Simulation summary

| formula | case | theory | remark | result |
|---|---|---|---|---|
| two-atom system of uncharged Br and Pb in free space | lowest electronic state found, spin-unrestricted | scalar-relativistic Hartree-Fock | unlike r2SCAN's | excess of α over β electrons at an interatomic distance of 0.4 Å 5 |
| diamond (C) | Ag on a lattice site, in its lowest form at each charge | r2SCAN | the spin is unsure | relaxation volume at charge -1, Fermi level at the top of the valence band 14.6 Å3; relaxation volume ΔV_rel of the -1 charge state, Fermi energy at the conduction band edge 13.8 Å3; strain derivative of the defect formation energy, dE_f/dε, for biaxial tension in the (001) plane, q = -1, E_F at the VBM -734 meV/%; strain sensitivity of the defect formation energy under [110] uniaxial tensile stress, signed minimum over orientations (q = -1, Fermi level at VBM) -388 meV/%; upper limit over orientations of the formation energy vs. tensile strain slope, uniaxial stress along [110], charge -1, Fermi energy at the valence band edge -336 meV/% |
| gaseous CoCl(CO)3⁺ | quartet, cation of: tricarbonylchlorocobalt | ωB97X-D3(BJ) | a ground state's spin is unsure | zero-point vibrational energy (ZPVE) 0.647 eV; lowest harmonic frequency 52 cm^-1; largest harmonic wavenumber 2347 cm^-1 |
| reaction in which HF₂⁻, accompanied by NH₄⁺, splits the Si–N bond of the silicon nitride model fragment Si(OH)₃-N(SiH₃)₂ in an aqueous medium | 3 further explicit waters, etchant at 1 mol/L, its parts already together, associative path | PBE0-D3(BJ)/SMD//B3LYP-D4 | this method missed its lab check | ΔG(separated reactants → reactant complex) at 25 °C 15.4 kJ/mol; free energy of TS1 (Si–F formation with H transfer) relative to the isolated reactants at 25 °C 53.6 kJ/mol; ΔG of the first intermediate (adduct) vs. separated reactants at 25 °C 37.7 kJ/mol; relative free energy of the second transition structure (H transfer) at 25 °C, with the sum of the isolated reactants set to zero 73.0 kJ/mol; second-intermediate free energy referenced to the free reactants (adduct, 25 °C) 31.2 kJ/mol; G_rel of the 3rd TS (Si-N bond-breaking step, T = 25 °C, zero at isolated reactants) 31.9 kJ/mol |
| gaseous CuS⁺ | triplet, cation of: copper monosulfide | PBE0-D3(BJ)//ωB97X-D3(BJ) | the singlet is spin-contaminated, so the true gap is probably about twice this | singlet–triplet electronic energy gap (E_S − E_T) 0.36 eV |
| NH₂-terminated GaN(0001) with NH₃ replacing NH₂ on one in four of the top Ga atoms | surface N atom (bonded to 3 H and Ga; donating 3 H bonds to N; level with the surface's top heavy atom; one of 3 alike) | r2SCAN on r2SCAN+rVV10 geometries | the slab has an unscreened polarization field | ground-state q_Bader(N) -1.38 e; Bader charge on N in the core-hole state, including the charge of the hole -1.36 e |
| GaN:Sc (45.8 cat%), layered hexagonal structure with the layers fixed flat | stress-free, one quasi-random Ga26Sc22N48 cell | r2SCAN | not checked against measurements | ΔE relative to wurtzite 119.9 meV per formula unit |
| clean (110)-oriented RuAl surface | surface Ru atom (bonded to H, 6 Al and 4 Ru; level with the adsorbate-free surface's top heavy atom) beside reacted RuCp2 (split into C10H9Ru (on Al and Ru) and H (on Ru)), coverage 1.00 per nm² | r2SCAN ΔSCF on r2SCAN+rVV10 geometries | its lab check passed, but had no case like this; its calibration, in a metal, may not carry over; other products may be lower | ruthenium 3d5/2 electron binding energy below the Fermi level after calibration against a single experimental peak 278.59 eV |
| clean Cu(111) | reaction Ru(tmm)(CO)3 → Ru(tmm)(CO)2* + CO* (Ru(tmm)(CO)3 = tricarbonyl(trimethylenemethane)ruthenium) at a full inhibitor layer of ethanethiol (bound by EtSH → C2H5S* + ½ H2; 6.1 per nm²), 1.48 nm² cell | rev-vdW-DF2//r2SCAN+rVV10 | not checked against measurements; a surface atom is drawn up, over an unknown barrier | ΔE_r for forming the adsorbed products from the non-interacting reactants 1.44 eV |
| F⁻ coordination to aqueous [MnF₄(H₂O)₂]⁻ that releases H₂O and forms [MnF₅(H₂O)]²⁻ | - | ωB97M-V/SMD//B3LYP-D4 with 12 explicit outer waters | this method missed its lab check; the method's mean absolute error on like measurements is 1.8 log units | log₁₀ K_bind (25 °C) -0.6; standard reaction Gibbs energy at 25 °C 3.7 kJ/mol |
| cleavage of the Si–Si bond in the Si cluster model Si(SiH₃)(OH)₂-SiH₃ by aqueous HF₂⁻ | 3 further explicit waters, etchant at 1 mol/L, associative path | ωB97M-V/SMD//B3LYP-D4 | this method missed its lab check | gas-phase electronic energy term in the Gibbs free energy barrier ΔG‡ at 25 °C -114.6 kJ/mol; continuum solvation correction ΔΔG_solv to the free-energy barrier at 25 °C 95.6 kJ/mol; ΔZPE term of the free-energy barrier ΔG‡ at 25 °C 10.2 kJ/mol; thermal contribution to the activation enthalpy (excluding zero-point energy) at 25 °C -1.9 kJ/mol; ΔG‡ − ΔH‡ at 25 °C (entropic term, −TΔS‡) 57.6 kJ/mol |
| gas-phase reaction Se(OiPr)2 → Se(OiPr) + OiPr | - | ωB97M-V//PBE0-D3(BJ) | not checked against measurements | BDE at 298 K 243.2 kJ/mol; Gibbs free energy of reaction at 298 K and 1 bar 183 kJ/mol; Gibbs free energy of reaction at 500 K and 1 bar 141 kJ/mol; Gibbs free energy of reaction at 700 K and 1 bar 99 kJ/mol |
| monoclinic (P21/c) Hf0.5Zr0.5O2 with In on 18.8% of the cation sites and compensating vacancies on 4.69% of the O sites | stress-free, one quasi-random Hf13Zr13In6O61 cell | r2SCAN+rVV10 | - | Bader charge of In (average) 2.00 e; Bader charge of Hf (average) 2.71 e; Bader charge of Zr (average) 2.68 e; Bader charge of O (average) -1.35 e |
| amorphous In-Ga-Zn oxide (In:Ga:Zn = 2:1:1) | Ga atom (bonded to 4 O; 3.65 Å from the defect) at an O vacancy (charge 0; the missing O was bonded to 1 In, 1 Ga and 1 Zn; nearest metals Ga at 1.5 Å, In at 1.7 Å, Zn at 2.0 Å, Ga at 3.1 Å and Zn at 3.5 Å) | HSE06 on r2SCAN geometries | such values missed their lab check; a learned potential made the glass | NQCC C_Q for Ga-71 8.5 MHz |
| HCHO adsorbate on the Al/Ni-terminated NiAl(110) facet | - | optB88-vdW//rev-vdW-DF2 | the same calculation in rev-vdW-DF2 missed its lab check | E_ad (negative = bound) -1.26 eV; reaction energy to form it from the gases CH₄, H₂O and H₂ 1.00 eV |
| two-atom system of uncharged O and Mg in free space | lowest electronic state found, classical scattering by the repulsive part of the potential, by centre-of-mass energy | scalar-relativistic CCSD(T) | not checked against measurements; less sure, as one determinant describes the pair poorly | diffusion cross section at 100 eV 1.86 Å²; diffusion cross section at 300 eV 0.927 Å²; diffusion cross section at 1000 eV 0.402 Å²; diffusion cross section at 3000 eV 0.152 Å² |